Cu4La13Mg4Sm3 (R3m, no. 160) | r2SCAN | volume per atom: 31.1 Å3/atom
F6OS2Se (P1, no. 1) | r2SCAN+D3 | volume per atom: 17.7 Å3/atom
LaLu3O6 (Pmc21, no. 26) | PBE | volume per atom: 14.2 Å3/atom
AlOs3Y2 (R-3m, no. 166) | r2SCAN | volume per atom: 18.1 Å3/atom